Calculated properties

With rev-vdW-DF2, we obtain for the band of the rock of CH2 bonded to C and N (mixed with the rock of CH3 bonded to C; the lower in wavenumber of 2 such; 3 modes per cell) at the reacting site after the step O-H* + Hf(NEtMe)4 → O-Hf(NEtMe)3* + HNEtMe on silicon (100)-(2×1) surface with one OH group and one hydrogen atom per dimer and the groups lined up on one side of the row (1.2 nm² cell) (remark: the product may have lower forms) an intensity-weighted centroid of the harmonic frequencies of 776 1/cm.
With DFT-r2SCAN, we obtain for the S–B complex (S_O–B_Si) in quartz (SiO₂) in P3₂21 (charge -1, C1 symmetry, local vibrational mode: the 2nd highest of 2, in a phonon gap) (remark: its lab check passed, but had no case like this; may lie within the host's longitudinal optical band) a harmonic frequency of 909 1/cm and a mode wavenumber in the harmonic approximation (defect B as B-10 rather than B-11) of 931 1/cm.
With PBEsol at r²SCAN's lattice, we obtain for C on Al's site next to C on Al's site in α-Al2O3 in R-3c (charge -4, C1 symmetry, local vibrational mode: the 3rd highest of 5, mainly a stretch of O-C) (remark: its lab check passed, but had no case like this) a harmonic frequency of 1143 1/cm.
Calculations on the band of the free N-H stretch of hydrogen-bonded NH2 bonded to Hf and Si (one mode per cell) at the reacting site after the step N-HfCl3* + NH3 → N-HfCl2(NH2)* + HCl (earlier: HfCl4 binds at N-H and loses Cl as HCl) on (0001)-oriented β-Si₃N₄ with 6.0 NH₂ and 6.0 NH surface species per nm² (1.5 nm² cell) with r²SCAN+rVV10 (remark: such values missed their lab check in r2SCAN+rVV10; the product may have lower forms) yield a harmonic vibrational frequency of 3448 1/cm and a harmonic wavenumber ν̃ of the deuterated analogue (D instead of H) of 2524 1/cm.
Calculations on the H–B complex (Hᵢ–B_Si) in sinoite (Si₂N₂O) (charge 0, C1 symmetry, local vibrational mode: the highest of 2, mainly a stretch of O-H) with RPBE at r²SCAN's lattice yield a harmonic frequency of 3724 1/cm.
Calculations on the O–O complex (Oᵢ–O_C) in 4H-SiC in P6₃mc (4H polytype, charge 0, C1 but nearly Cs symmetry, local vibrational mode: the highest of 3, an asymmetric Si-O-Si stretch) with HSE06 at r²SCAN's lattice yield a harmonic frequency of 1127 1/cm.
Calculations on gaseous PbH2 (name: lead dihydride) with ωB97X-D3(BJ) yield a harmonic vibrational frequency of mode 1 of 3 (ascending order) of 758 1/cm, a harmonic vibrational frequency of mode 2 of 3 (ascending order) of 1672 1/cm and a harmonic vibrational frequency of mode 3 of 3 (ascending order) of 1673 1/cm.
With ωB97X-D3(BJ), we obtain for gaseous AsOBr2 (name: dibromooxoarsenic) a harmonic vibrational frequency of mode 1 of 6 (ascending order) of 98 1/cm, a harmonic vibrational frequency of mode 2 of 6 (ascending order) of 180 1/cm, a harmonic vibrational frequency of mode 3 of 6 (ascending order) of 192 1/cm, a harmonic vibrational frequency of mode 4 of 6 (ascending order) of 291 1/cm, a harmonic vibrational frequency of mode 5 of 6 (ascending order) of 323 1/cm and a harmonic vibrational frequency of mode 6 of 6 (ascending order) of 922 1/cm.
With r²SCAN+rVV10, we obtain for the band of the skeletal bend at Hf bonded to three Cl and two O (mixed with the antisymmetric Hf-O stretch of O bonded to three Hf; skeletal bend at Hf bonded to Cl and six O; the higher in wavenumber of 2 such; one mode per cell) at the reacting site after the step HfCl4 → HfCl3* + Cl* on bare monoclinic HfO2(-111) (1.3 nm² cell) (remark: such values missed their lab check in r2SCAN+rVV10; the product may have lower forms; less sure, as it couples to atoms that were held) a harmonic vibrational frequency of 548 1/cm.
Calculations on the band of the scissor of NH2 bonded to Ga (mixed with the antisymmetric deformation of NH3 bonded to Ga; the 2nd highest in wavenumber of 4 such; 3 modes per cell) on GaN(0001) slab with its topmost Ga atoms present as 75% Ga–NH₂ and 25% Ga–NH₃ (1.0 nm² cell) with DFT-PBEsol (remark: the slab has an unscreened polarization field) yield an intensity-weighted centroid of the harmonic frequencies of 1540 1/cm.
With ωB97X-D3(BJ), we obtain for gaseous TaHF2 (name: difluorohydridotantalum) (remark: a ground state's spin is unsure) a harmonic vibrational frequency of mode 1 of 6 (ascending order) of 142 1/cm, a harmonic vibrational frequency of mode 2 of 6 (ascending order) of 199 1/cm, a harmonic vibrational frequency of mode 3 of 6 (ascending order) of 559 1/cm, a harmonic vibrational frequency of mode 4 of 6 (ascending order) of 679 1/cm, a harmonic vibrational frequency of mode 5 of 6 (ascending order) of 680 1/cm and a harmonic vibrational frequency of mode 6 of 6 (ascending order) of 1904 1/cm.
Calculations on gaseous SiFBr (name: bromofluorosilylene) with ωB97X-D3(BJ) yield a harmonic vibrational frequency of mode 1 of 3 (ascending order) of 228 1/cm, a harmonic vibrational frequency of mode 2 of 3 (ascending order) of 436 1/cm and a harmonic vibrational frequency of mode 3 of 3 (ascending order) of 861 1/cm.
Calculations on a Si-on-Hf antisite defect (Si_Hf) in zircon-type HfSiO₄ (charge 0, Cs symmetry, local vibrational mode: the 2nd highest of 4, mostly of atoms other than the defect's Si, in a phonon gap) with HSE06 at r²SCAN's lattice (remark: its lab check passed, but had no case like this; the structure may be metastable in r2SCAN) yield a harmonic frequency of 821 1/cm.
Calculations on B on C's site next to interstitial H in C in Fd-3m (charge 0, C1 but nearly Cs symmetry, local vibrational mode: the highest of 3, an asymmetric C-H-B stretch) with PBEsol at r²SCAN's lattice yield a harmonic frequency of 2580 1/cm.
Calculations on the H–N complex (Hᵢ–N_O) in m-ZrO₂ (charge +2, at a 3-fold site of O, C1 symmetry, local vibrational mode: the 2nd highest of 3, a bend or wag of H across its bond to N) with HSE06 at r²SCAN's lattice yield a harmonic frequency of 1480 1/cm.
Calculations on the H–Li complex (Hᵢ–Li_Ga) in beta-Ga₂O₃ in C2/m (charge -1, at a 4-fold site of Ga, Cs symmetry, local vibrational mode: the 2nd highest of 2, a bend or wag of H across its bond to O) with HSE06 at r²SCAN's lattice (remark: may lie within the host's longitudinal optical band) yield a harmonic frequency of 830 1/cm.